Calculations on Nb9Co4Si (I4/mcm, No. 140) with DFT (PBE) yield an a-axis lattice constant of 13.17 angstrom and a c of 5.032 angstrom. Calculations on PNbS4 (I-4, No. 82) (ε_biax = +1% in the (001) plane) with DFT (PBE) yield an average volume per atom of 27.8 Å³ per atom. Calculations on ZrTiTa4Si12 (P2) with DFT (PBEsol) yield an average volume per atom of 14.5 Å³ per atom. Calculations on a sheet of CuAlTe2 (+3% in-plane uniaxial strain perpendicular to the shortest lattice vector) with optB88-vdW yield a hole eff. mass (directional harmonic avg.) of 0.412 m0, an E_strain of 5.677 meV/atom and a σ2D (uniaxial, tensile positive) of 1.490 N/m. Calculations on ordered AlP0.5As0.5 (P-4m2, No. 115) (strained +1.5% in shear between [001] and [110]) with PET-MAD-S 1.6 (machine-learned potential) yield an E_strain of 0.750 meV/atom and a τ of 0.798 GPa. With DFT (PBE), we obtain for TaIrCoNi (Pmmm, No. 47) an average DOS within approximately ±0.2 eV of the Fermi level of 0.639 states/eV per atom, a Fermi velocity averaged over the Fermi surface of 2.755 10⁵ m/s, a spin polarisation near the Fermi level of -45.34 % and a maximum site-projected spin moment of 0.506 μB. With WC, we obtain for LaN (Fm-3m, No. 225) (in the unit cell of TmN) an average DOS within approximately ±0.2 eV of the Fermi level of 0.371 states/eV per atom. Calculations on ordered Ta0.5Nb0.5N (P-6, No. 174) (ε_biax = -0.5% in the (0001) plane) with DFT (PBE) yield an E_strain of 1.160 meV/atom and a mean biaxial stress (tension positive) of -3.227 GPa. Calculations on Au4InSb (R3, No. 146) with PET-OMAD-S (machine-learned potential) yield an average volume per atom of 19.6 Å³ per atom. With MACE-MPA-0 (machine-learned potential), we obtain for RhCo4 (I4/mmm, No. 139) a K0 of 211 GPa. With DFT (PBEsol), we obtain for NiMnV2O7 (C2) a maximum site-projected spin moment of 3.615 μB. Calculations on CoNiGeSi (P21/m, No. 11) ((001) biaxial strain, ε∥ = -4.5%, ε⊥ = 0) with DFT (PBEsol) yield a mean nearest-neighbour distance of 2.220 angstrom, a smallest first-neighbour distance of germanium of 2.271 angstrom and a distance from germanium to the furthest atom in its first coordination sphere of 2.551 angstrom.